Calculated properties

We ran r2SCAN+rVV10 on Hg2TeO3 (space group Pma2) and found that its energy separation ΔE to the next valence band is 0.42 eV. When TcSrH9 (space group P6_3/mmc) is calculated with DFT (r2SCAN), the energy separation ΔE to the next valence band is 0.00 eV. When BaGeS3 (space group P2_1/c) is calculated with r2SCAN+rVV10, the energy separation ΔE to the next valence band is 0.08 eV. When C9H7FO4 (space group P-1) is calculated with r2SCAN+rVV10, the energy separation ΔE to the next valence band is 0.05 eV. When TaAgO2F2 (space group P2_1/m) is calculated with DFT (r2SCAN), the energy separation ΔE to the next valence band is 0.08 eV. We ran DFT (r2SCAN) on PtSr2O4 (space group Cmce) and found that its energy separation ΔE to the next valence band is 0.35 eV. When MoCs2S4 (space group Pnma) is calculated with r2SCAN+rVV10, the energy separation ΔE to the next valence band is 0.00 eV. We ran r2SCAN+rVV10 on SrCa2SnBr8 (space group P2/m) and found that its energy separation ΔE to the next valence band is 1.06 eV. We ran DFT (r2SCAN) on BiAlO3 (space group R3m) and found that its energy separation ΔE to the next valence band is 0.27 eV. When ZrAg2Br6 (space group R-3) is calculated with r2SCAN+rVV10, the energy separation ΔE to the next valence band is 0.00 eV. We ran r2SCAN+rVV10 on RbSmHgTe3 (space group Cmcm) and found that its energy separation ΔE to the next valence band is 0.09 eV. When ZnDy2S4 (space group Pnma) is calculated with DFT (r2SCAN), the energy separation ΔE to the next valence band is 0.01 eV.